Computed values

Compound	Case	Functional	Nb–Nb distance [Å]	Shortest Nb–F distance [Å]
gaseous [(NbF5)2]⁺	doublet, cation of: niobium pentafluoride dimer	ωB97X-D3(BJ)	3.453	1.786